Computed values

1. Ce₂Sn₅ (space group Cmmm): r²SCAN states at the Fermi level 0.59 per eV per atom